Simulation summary

r2SCAN+rVV10 run on a-(HfO2)0.46(BaO)0.391(La2O3)0.149 (remark: a learned potential made the glass; this method failed its lab check; its conductivities tend to be low) finished: thermal conductivity (Allen-Feldman, 600 K) = 0.675 W/(m·K)
r2SCAN meta-GGA run on amorphous Mg56Si38Al6 oxide (remark: a learned potential made the glass) finished: formation energy E_f = -2.934 eV atom⁻¹
r2SCAN+rVV10 run on a-(SnO2)0.593(In2O3)0.235(GeO2)0.173 (remark: a learned potential made the glass) finished: density = 6.351 g cm⁻³, E-modulus = 106.657 GPa, cation coordination number (mean) = 5.565, mean bond length ⟨d⟩ = 2.068 Å, ΔE_f = -1.760 eV atom⁻¹
r2SCAN+rVV10 run on a-Al0.67B0.33O1.02N0.32 (remark: a learned potential made the glass) finished: longitudinal sound velocity = 7.80 km s⁻¹, shear wave velocity = 4.26 km s⁻¹
r2SCAN+rVV10 run on a-Sb15Te10Se75 (at.%) (remark: a learned potential made the glass; its conductivities tend to be high) finished: Cahill-Pohl minimum thermal conductivity at 300 K = 0.24 W/(m·K), Cahill-Pohl lower limit to the thermal conductivity at high T = 0.24 W/(m·K), longitudinal sound velocity = 2.08 km s⁻¹, shear wave velocity = 1.11 km s⁻¹
r2SCAN with HSE06's shift run on a-Ga19Ge49Se32 (at.%) (remark: a learned potential made the glass; this method failed a lab check: Tauc gap, between like materials) finished: calculated Tauc gap energy E_T = 0.707 eV
r2SCAN with HSE06's shift run on a-(HfO2)0.726(Ta2O5)0.274 (remark: a learned potential made the glass) finished: calculated Tauc gap energy E_T = 5.010 eV, refractive index (633 nm) = 2.069
r2SCAN+rVV10 run on a-Ge34Te42Se24 (at.%) (remark: a learned potential made the glass) finished: density = 5.03 g cm⁻³